Q: What does optB88-vdW give for CaPdZnGa2 in I-4m2 (remark: doubtful: it includes the strain energy of another functional's geometry)?
A: The formation enthalpy is -0.52 eV per atom.

Q: What does WC give for Y2CuIn in Fm-3m (remark: doubtful: it includes the strain energy of another functional's geometry)?
A: The formation enthalpy is -0.34 eV per atom.

Q: What does HSE06 give for Hf2NbC2 in R-3m?
A: The formation enthalpy is -0.80 eV per atom.

Q: What does PBEsol give for ScCdGa in P-6m2?
A: The formation enthalpy is -0.43 eV per atom.

Q: What does PET-OMat-S (machine-learned potential) give for ZrTiPtSe6 in P3m1 (remark: doubtful: it includes the strain energy of another functional's geometry)?
A: The formation enthalpy is -0.93 eV per atom.

Task: estimate the BEEF-vdW result for Ge3Si3C2 in R3m.
Answer: formation enthalpy 0.46 eV per atom

Task: estimate the r2SCAN result for CoPdSn2 in P-3m1.
Answer: formation enthalpy -0.17 eV per atom

Task: estimate the PET-OMat-S (machine-learned potential) result for TaSi2C3 in Imm2.
Answer: formation enthalpy 0.05 eV per atom

Task: estimate the LDA result for TaRh2Cu in Pmmm (remark: doubtful: it includes the strain energy of another functional's geometry).
Answer: formation enthalpy -0.40 eV per atom

Task: estimate the LDA result for TaWRu3 in Cmcm.
Answer: formation enthalpy 0.03 eV per atom

Q: What does PBEsol give for TaIr in Cmcm?
A: The formation enthalpy is -0.56 eV per atom.

Task: estimate the WC result for Ga3Al3P4As2 in P3m1.
Answer: formation enthalpy -0.45 eV per atom